Calculated properties

crystal; system; functional; remark; εr^S (static, mean); minimum principal value of the static relative permittivity tensor at fixed strain; intermediate principal static κ at fixed strain; largest principal static relative permittivity ε^S
t-phase (P42/nmc) ZrO2 with Si dopants on 6.25% of cation sites and non-charge-compensating vacancies on 3.12% of O sites; 0 GPa, Zr30Si2O62 quasirandom supercell, single configuration; LDA; the same calculation in r2SCAN+rVV10 missed its lab check; 34.4; 28.4; 33.0; 42.0